Simulation summary

A neutral Si atom on C's site in C(001)-(2×1):H (1.01 nm² cell) was studied in ωB97M-V//r²SCAN+rVV10 (remark: r2SCAN+rVV10 missed its lab check), where its energy change on moving the atom from the ninth layer to the top layer equals -3.14 eV, its E_seg, 9th → 2nd layer (negative if favorable) equals -2.06 eV, its E_seg, 9th → 3rd layer, between dimer rows (negative if favorable) equals -1.89 eV, its segregation energy from the ninth to the third atomic layer (under a dimer row), negative if favourable equals 0.24 eV, its ΔE(9→4) between dimer rows, negative when favorable equals -1.09 eV and its energy change on moving the atom from the ninth to the fourth layer, beneath a dimer row equals 0.80 eV.

Within RPBE//r²SCAN+rVV10, a neutral S atom on Ge's site in hydrogen-covered germanium (001) 2×1 surface (1.28 nm² cell) (remark: r2SCAN+rVV10 missed its lab check; includes a rearrangement of the surface) is found to have an energy change on moving the atom from the ninth layer to the top layer of -1.00 eV, an E_seg, 9th → 3rd layer, between dimer rows (negative if favorable) of -0.20 eV and a segregation energy from the ninth to the third atomic layer (under a dimer row), negative if favourable of -0.73 eV.

A neutral Sb atom on Si's site in clean strained Si(001)-(2×1), ε∥ = −3.0% (2.22 nm² cell) was studied in rev-vdW-DF2//r²SCAN+rVV10 (remark: r2SCAN+rVV10 missed its lab check; may include the trapping of the dopant's carrier), where its energy change on moving the atom from the ninth layer to the top layer equals -1.72 eV, its E_seg, 9th → 2nd layer (negative if favorable) equals -0.54 eV, its E_seg, 9th → 3rd layer, between dimer rows (negative if favorable) equals -0.25 eV, its segregation energy from the ninth to the third atomic layer (under a dimer row), negative if favourable equals -0.21 eV, its ΔE(9→4) between dimer rows, negative when favorable equals -0.29 eV and its energy change on moving the atom from the ninth to the fourth layer, beneath a dimer row equals -0.15 eV.

A neutral P atom on C's site in clean diamond(001)-2×1 (1.01 nm² cell) was studied in HSE06-D3(BJ)//r²SCAN+rVV10 (remark: r2SCAN+rVV10 missed its lab check; a carrier lies partly on the slab's underside; includes a rearrangement of the surface; its electronic state is in doubt; the reference's carrier lies at the surface, so it depends on that one's depth), where its energy change on moving the atom from the ninth layer to the top layer equals -6.02 eV and its segregation energy from the ninth to the third atomic layer (under a dimer row), negative if favourable equals -1.76 eV.

Within r²SCAN+rVV10, a neutral Ga atom on Si's site in clean strained Si(001)-(2×1), ε∥ = +3.0% (2.51 nm² cell) (remark: this method missed its lab check; a bare dimer is flat rather than buckled in some state; a structure isn't fully relaxed; on this stretched face a flat dimer may be lower; the reference has a trapped carrier, so it depends on that one's depth) is found to have an energy change on moving the atom from the ninth layer to the top layer of -1.24 eV, an E_seg, 9th → 3rd layer, between dimer rows (negative if favorable) of -0.55 eV, a ΔE(9→4) between dimer rows, negative when favorable of -0.38 eV and an E_seg(9→6), negative = favourable of -0.15 eV.